First-principles data

r²SCAN+D3(BJ) run on In2GaSeS3 [P3m1], sheet, 2 layers finished: density of states within about 0.2 eV of the Fermi energy = 0.423 states/eV per atom
HSE06@PBE run on ε-indium monoselenide [P6̄m2], 2D sheet, 1-layer-thick film finished: VBM depth below vacuum = 6.44 eV
DFT (PBEsol) run on Ta₂ZrC₃ [P3̄m1], neutral carbon vacancy (next to 3 Ta and 3 Zr), simulation box of 24 atoms finished: average outward relaxation of the first-neighbor shell around the defect = 0.056 angstrom, largest displacement magnitude among host-lattice atoms = 0.072 angstrom
PBE+D3 run on cubic rubidium borohydride(001) [F4̄3m], t_film = 10.4 Å finished: E_vac − E_CBM = 0.94 eV
DFT (PBE) run on Sn₂Hf, film, in (0001) orientation,, thickness ≈ 13 Å, Ga substituted for the outermost Sn finished: mean nearest-neighbor separation = 2.888 angstrom, vertical distance between the top and bottom atoms = 10.04 angstrom, substituent–host NN distance in the slab = 2.843 angstrom
DFT (PBEsol) run on TiSb2, (101) film, about 11 Å thick, with Al for the outermost Sb finished: electron work function = 4.08 eV
DFT (PBE) run on ordered Sn₀.₂Si₀.₈C [R3m], neutral copper interstitial defect, simulation box of 30 atoms finished: computed widest gap in the density of states around EF = 0.473 eV, computed energy separation between the highest filled and lowest empty states = 0.000 eV
DFT (PBEsol) run on Ga₉NbTaZr [Cm] finished: E_form = -0.39 eV per atom